{"compound": "Mg-doped polar orthorhombic HfO2 (Pca2₁) with Mg on 3.12% of cation sites and charge-compensating vacancies on 1.56% of O sites", "system": "(111) layer biaxially strained by +3%, one Hf31MgO63 quasirandom cell, no configurational averaging", "method": "r2SCAN+rVV10", "remark": "not checked against measurements", "mean static permittivity (at fixed strain)": 25.6, "static permittivity normal to the film (at fixed strain)": 23.6, "mean optical permittivity": 4.64, "static permittivity along the long axis a (at fixed strain)": 20.2, "static permittivity along b (at fixed strain)": 28.0, "static permittivity along the polar axis c (at fixed strain)": 28.6}
{"compound": "Be-alloyed rock-salt MgO containing 1 Be in place of Mg per 16 formula units", "system": "(111) film at -1% biaxial strain, space group Cm, pseudocubic axes a ≤ b ≤ c, single domain at 0 K and fixed strain", "method": "PBEsol", "remark": "the same calculation in r2SCAN+rVV10 missed its lab check; r2SCAN+rVV10 misses the rise in permittivity seen in real (Be,Mg)O films", "mean static permittivity": 10.2, "static permittivity normal to the film": 10.8, "static permittivity along a": 10.1, "static permittivity along b": 10.1, "static permittivity along c": 10.4}
{"compound": "Nd-doped, O-deficient tetragonal ZrO2 (P42/nmc) with Nd on 6.25% of cation sites and compensating vacancies on 1.56% of O sites", "system": "epitaxially strained to the (001) plane of the polar phase at +2% biaxial strain, in its own lowest-energy orientation, single Zr30Nd2O63 SQS", "method": "r2SCAN", "remark": "the same calculation in r2SCAN+rVV10 missed its lab check; the tetragonal cell is distorted, and is tetragonal only on average", "mean static permittivity (at fixed strain)": 32.0, "static permittivity normal to the film (at fixed strain, with its fourfold axis in the film's plane)": 36.8, "lowest principal static permittivity (at fixed strain)": 19.5, "middle principal static permittivity (at fixed strain)": 33.3, "highest principal static permittivity (at fixed strain)": 43.3}
{"compound": "perovskite SrTiO3 with 3 Ba for Sr in 4 formula units", "system": "lowest arrangement found, (001) film at -1% biaxial strain, space group Pm, pseudocubic axes a ≤ b, single domain at 0 K and fixed strain", "method": "r2SCAN+rVV10 with PBEsol's Born charges and ε∞", "remark": "this method missed its lab check; functionals give different space groups; for one orientation of the dopants; the cell is polar, so this may be a frozen ferroelectric's response; omits the quantum motion that keeps real SrTiO3 non-polar", "mean static permittivity": 224, "static permittivity normal to the film": 34.9, "static permittivity along a": 319, "static permittivity along b": 319, "static permittivity along c": 34.8}
{"compound": "Hf0.5Zr0.5O2 with the monoclinic P21/c structure, Sc acceptors on 12.5% of the cation sublattice, O-site vacancies (3.12%) providing charge compensation", "system": "epitaxially strained to the (001) plane of the polar phase at +2% biaxial strain, in its own lowest-energy orientation, single Hf14Zr14Sc4O62 SQS", "method": "r2SCAN+rVV10", "remark": "not checked against measurements", "mean static permittivity (at fixed strain)": 17.8, "static permittivity normal to the film (at fixed strain, with its long axis in the film's plane and its twofold axis in the film's plane)": 19.4, "mean optical permittivity": 4.62, "lowest principal static permittivity (at fixed strain)": 15.4, "middle principal static permittivity (at fixed strain)": 18.4, "highest principal static permittivity (at fixed strain)": 19.5}
{"compound": "tetragonal (P42/nmc) ZrO2 co-doped with Y on 6.25% and Ga on 6.25% of the cation sites, with compensating vacancies on 3.12% of the O sites", "system": "0 GPa, Zr28Y2Ga2O62 quasirandom supercell, single configuration", "method": "r2SCAN+rVV10", "remark": "this method missed its lab check", "mean static permittivity (at fixed strain)": 30.6, "lowest principal static permittivity (at fixed strain)": 27.3, "middle principal static permittivity (at fixed strain)": 29.1, "highest principal static permittivity (at fixed strain)": 35.5}
{"compound": "tetragonal polymorph of ZrO2 (P42/nmc) with tin replacing 37.5% of the host cations", "system": "0 GPa, Zr20Sn12O64 quasirandom supercell, single configuration", "method": "r2SCAN+rVV10", "remark": "this method missed its lab check; functionals disagree widely", "mean static permittivity (at fixed strain)": 50.9, "lowest principal static permittivity (at fixed strain)": 15.9, "middle principal static permittivity (at fixed strain)": 55.6, "highest principal static permittivity (at fixed strain)": 81.3}
{"compound": "La-doped polar orthorhombic ZrO2 (Pca2₁) with La on 12.5% of cation sites and charge-compensating vacancies on 3.12% of O sites", "system": "(001) layer biaxially strained by +2%, one Zr28La4O62 quasirandom cell, no configurational averaging", "method": "PBEsol", "remark": "not checked against measurements; the polar phase is strongly distorted", "mean static permittivity (at fixed strain)": 38.9, "static permittivity normal to the film (at fixed strain)": 50.6, "mean optical permittivity": 5.35, "static permittivity along the long axis a (at fixed strain)": 26.1, "static permittivity along b (at fixed strain)": 39.9, "static permittivity along the polar axis c (at fixed strain)": 50.6}
{"compound": "ZrO2 with the monoclinic P21/c structure, Ga acceptors on 6.25% of the cation sublattice, O-site vacancies (1.56%) providing charge compensation", "system": "epitaxially strained to the (111) plane of the polar phase at +2% biaxial strain, in its own lowest-energy orientation, single Zr30Ga2O63 SQS", "method": "PBEsol", "remark": "not checked against measurements; functionals disagree widely", "mean static permittivity (at fixed strain)": 23.3, "static permittivity normal to the film (at fixed strain, with its long axis at about 55° to the film's normal, its twofold axis at about 55° to the film's normal and the normal within its obtuse angle)": 23.7, "lowest principal static permittivity (at fixed strain)": 20.6, "middle principal static permittivity (at fixed strain)": 22.9, "highest principal static permittivity (at fixed strain)": 26.3}
{"compound": "Ga-doped, O-deficient tetragonal ZrO2 (P42/nmc) with Ga on 6.25% of cation sites and compensating vacancies on 1.56% of O sites", "system": "0 GPa, Zr30Ga2O63 quasirandom supercell, single configuration", "method": "r2SCAN+rVV10", "remark": "this method missed its lab check", "mean static permittivity (at fixed strain)": 41.2, "lowest principal static permittivity (at fixed strain)": 19.2, "middle principal static permittivity (at fixed strain)": 48.7, "highest principal static permittivity (at fixed strain)": 55.8}
{"compound": "monoclinic Hf0.5Zr0.5O2, space group P21/c, with Ge substituted on 6.25% of the cation sublattice", "system": "epitaxially strained to the (001) plane of the polar phase at -1% biaxial strain, in its own lowest-energy orientation, single Hf15Zr15Ge2O64 SQS", "method": "r2SCAN", "remark": "not checked against measurements", "mean static permittivity (at fixed strain)": 18.9, "static permittivity normal to the film (at fixed strain, with its long axis along the film's normal and its twofold axis in the film's plane)": 16.1, "mean optical permittivity": 4.71, "lowest principal static permittivity (at fixed strain)": 15.9, "middle principal static permittivity (at fixed strain)": 20.4, "highest principal static permittivity (at fixed strain)": 20.6}
{"compound": "Al-doped polar orthorhombic Hf0.5Zr0.5O2 (Pca2₁) with Al on 12.5% of cation sites and charge-compensating vacancies on 3.12% of O sites", "system": "(111) layer biaxially strained by 0%, one Hf14Zr14Al4O62 quasirandom cell, no configurational averaging", "method": "r2SCAN+rVV10", "remark": "not checked against measurements; the polar phase is strongly distorted; a more distorted form of the stress-free polar phase is lower; linear only in small fields", "mean static permittivity (at fixed strain)": 32.4, "static permittivity normal to the film (at fixed strain)": 27.3, "static permittivity along the long axis a (at fixed strain)": 20.5, "static permittivity along b (at fixed strain)": 27.4, "static permittivity along the polar axis c (at fixed strain)": 49.4}